{"formula": "amorphous InGaZnO4 with 6.9 OH per nm²", "case": "surface O atom (bonded to Ga, and to Si of the adsorbate; 0.5 Å above the adsorbate-free surface's top heavy atom) beside the adsorbed product of the step O-Si(SiCl3)Cl2* + H2O → O-Si(SiCl3)Cl(OH)* + HCl (earlier: Si2Cl6 binds at O-H and loses Cl as HCl; SiCl3 = trichlorosilyl), coverage 0.86 per nm²", "xc": "r²SCAN+rVV10", "remark": "one small patch, and a learned potential made the glass; the surface is metastable, as it has a lower form; the product may have lower forms", "d(O–Ga) [Å]": 1.80, "surface–adsorbate O–Si bond length [Å]": 1.60}